compound  symmetry  functional  lattice parameter a [Å]  cell parameter along the c axis [Å]  density [g cm⁻³]  mean nearest-neighbour distance [Å]  lab value
KCu₃S₂  No. 166  r2SCAN  3.966  23.89  4.498  2.530  KCu3S2 (CsAg3S2 type, C2/m): density 4.46 g/cm³ (X-ray density, X-ray diffraction)